Computed values

Compound  Symmetry  System  Functional  Remark  Average DOS within approximately ±0.4 eV of the Fermi level [states/eV per atom]
LaY2InO  No. 123  neutral O vacancy defect, cell size N_atoms = 30  PBEsol  -  0.687
Ta3Cr  No. 123  neutral Ta vacancy defect (13-fold site), cell size N_atoms = 32  r2SCAN+rVV10  -  1.112
YRu6As4  No. 187  neutral Y self-interstitial, cell size N_atoms = 33  HSE06  -  0.316
Ba2Mg6Ga3  No. 157  -  PBEsol  -  0.687
Ta3W3B4  No. 8  -  r²SCAN  -  0.303
AgIn3Sn2S8  No. 160  Te-on-S substitution (next to 1 Ag, 2 In and 1 Sn), sublattice concentration 1/16  PBEsol  -  0.149
Hf2ZrTi3N6  No. 8  -  optPBE-vdW  -  0.388
rock salt GaTe  -  Sn-on-Ga substitution, sublattice concentration 1/27  PBEsol  doubtful  0.470
Ta3W2Mo3  R-3m  Sc substituting for Ta, 1 in 12  r2SCAN+rVV10+SOC  -  0.617
Ta3ReS6Se2  No. 8  P-on-Se substitution, sublattice concentration 1/4  r2SCAN+D3(BJ)-ATM  -  0.316
Y2ZrZn3  No. 164  neutral Zr-on-Zn antisite (8-fold site), cell size N_atoms = 36  r²SCAN  -  0.839
AgGa7  No. 225  neutral C in an interstitial position, cell size N_atoms = 32  HSE06  -  0.336
Cu3Sn  P63/mmc  Au substituting for Sn, 25% Au  HSE06  -  0.224
NaCrF6  Fm-3m  -  r²SCAN  doubtful: the run may have ended in a false, metastable or unconverged electronic or spin state  0.517
Y6RuRh5  No. 65  -  r²SCAN  -  0.391
Y2TeSe  R3m  neutral Te-on-Se antisite, 28-atom cell  HSE06  doubtful: the average over energy may be far from the value at the Fermi level itself, and can even change the other way  0.286